We ran PBEsol with spin-orbit coupling on an NbOI2-type monolayer of TaOFCl (Cl and F on alternate bridges, with the metals paired across Cl) (relaxed from a polar start) (remark: not checked against measurements; it has no polar well) and found that its valence band maximum relative to the vacuum above (at X) is -5.260 eV and its conduction band minimum relative to the vacuum above (at Y) is -4.624 eV.